Calculated properties

DFT-HSE06 gives BeCdHgSe3 (Cm) a volume of 25 Å³/atom.

DFT (LDA) predicts that Br1 C1 N1 (Imm2) has a CBM effective mass of 0.77 mₑ.

DFT-HSE06 predicts that Ag1 Cd1 Cu1 Ge1 Se2 Te2 (P1) (-1% uniaxial strain parallel to [010]) has a calculated energy gap of 0.7 eV.

DFT (LDA) gives Co2 Mn1 Ti1 (P4/mmm) an average DOS within approximately ±0.2 eV of the Fermi level of 0.772 states/eV per atom, a mean Fermi speed of 3.001 10⁵ m/s, a spin polarization ratio near the Fermi energy of -17.06 %, a maximum spin magnetic moment on a single atom of 2.619 Bohr magnetons, a magnetocrystalline anisotropy energy (positive for an easy axis) of -0.002 meV/atom and a volumetric magnetocrystalline anisotropy K$_{mc}$ (positive for easy axis, negative for easy plane) of -0.034 MJ/m³.

rSCAN gives Ge1 La4 O10 Zr1 (Amm2) a calculated energy gap of 3.4 eV.

mTASK gives Si1 Sn1 Te3 (P-31m) ((0001) biaxial strain, ε = -1.5%) an average DOS within approximately ±0.2 eV of the Fermi level of 0.327 states/eV per atom.

DFT-HSE06 gives AgBC$_{4}$N$_{4}$ (silver tetracyanoborate) (P-43m) ((001) in-plane biaxial strain of +1.6%, no out-of-plane cell relaxation) a calculated direct band gap of 6.248 eV, a median optical transition energy of 10.76 eV, an E$_{strain}$ of 1.474 meV/atom and a half-trace of the in-plane stress tensor (compression negative) of 0.938 GPa.

DFT-HSE06 gives Ru1 Ta1 W6 (P4/mmm) an average DOS within approximately ±0.2 eV of the Fermi level of 0.524 states/eV per atom.

B1WC gives CCl$_{2}$F$_{2}$ (dichlorodifluoromethane) (Fdd2) (under 1 GPa pressure) a calculated direct band gap of 7.411 eV.

DFT-PBEsol gives Sr$_{3}$Al$_{2}$O$_{6}$ (tristrontium aluminate) (I4/mmm) ((100) biaxial strain, ε = +2.4%) a direction-averaged hole mass m$_{h}$ (harmonic mean) of 1.075 mₑ, an E$_{strain}$ of 7.580 meV/atom and a half-trace of the in-plane stress tensor (compression negative) of 3.836 GPa.

DFT-PBEsol gives Ta$_{3}$N$_{5}$ (tantalum(V) nitride) (Cmcm) ((100) biaxial strain, ε = +0.5%) a CBM effective mass of 0.39 mₑ.

OFR2 predicts that TaSi$_{2}$ (tantalum disilicide) (C2/m) (-2% uniaxial strain parallel to [001]) has an average DOS within approximately ±0.2 eV of the Fermi level of 0.558 states/eV per atom.